Simulation summary

At the DFT (r2SCAN) level, the Y-B pair (Y_Al–B_Al) in 2H-AlN (charge -1, Cs symmetry, atom: the defect's B, with 3 N and 2 Al as neighbours) shows an on-site force constant (stiffest axis, with all other atoms held) of 26.8 eV/Å², an on-site force constant (middle axis, with all other atoms held) of 20.5 eV/Å² and an on-site force constant (softest axis, with all other atoms held) of 12.4 eV/Å².
At the DFT (r2SCAN) level, the H-Mg pair (H_i–Mg_B) in h-BN (P63/mmc) (at the measured lattice, charge +1, C1 but nearly Cs symmetry, atom: the defect's H, with 1 N and 1 Mg as neighbours) shows an on-site force constant (stiffest axis, with all other atoms held) of 40.9 eV/Å², an on-site force constant (middle axis, with all other atoms held) of 5.25 eV/Å², an on-site force constant (softest axis, with all other atoms held) of 3.26 eV/Å² and a harmonic zero-point energy with H less that with D of 96 meV.
At the DFT (r2SCAN) level, the Sc-N pair (Sc_Hf–N_O) in ferroelectric orthorhombic HfO2 (charge +1, at a 3-fold site of O, C1 symmetry, atom: the defect's N, with 1 O, 1 Sc and 1 Hf as neighbours) shows an on-site force constant (stiffest axis, with all other atoms held) of 27.8 eV/Å², an on-site force constant (middle axis, with all other atoms held) of 20.7 eV/Å² and an on-site force constant (softest axis, with all other atoms held) of 5.79 eV/Å².
At the DFT (r2SCAN) level, the Sc-N pair (Sc_Hf–N_O) in Hf1 O4 Zr1 (Pc) (polar orthorhombic phase, Hf and Zr in alternate (001) planes, charge +3, at a 3-fold site of O, C1 symmetry, atom: the defect's N, with 2 O, 1 Sc and 1 Hf as neighbours) shows an on-site force constant (stiffest axis, with all other atoms held) of 43.5 eV/Å², an on-site force constant (middle axis, with all other atoms held) of 27.0 eV/Å² and an on-site force constant (softest axis, with all other atoms held) of 8.69 eV/Å².